Calculations on Cu$_3$Pt$_2$ in R$\bar{3}$m, no. 166 (+2.4% biaxial strain in the (0001) plane, other dimensions held) with HSE06 yield a calculated electronic band gap of 0.00 eV.
With r2SCAN, we obtain for InCu$_2$Sn$_3$ in P$\bar{6}$m2, no. 187 an atomic volume of 21.7 Å³/atom.
Calculations on InAg$_2$Y$_3$ in P4/mmm, no. 123 with r2SCAN+SOC yield a ΔH$_f$ of -0.45 eV atom⁻¹.
Calculations on ordered Al$_{0.5}$Ga$_{1.5}$NP in P3m1, no. 156 with r2SCAN yield an atomic volume of 15.6 Å³/atom.